Pb3Nb2TiO9 (P-3m1)
functional: PBEsol
V/N: 13 Å3/atom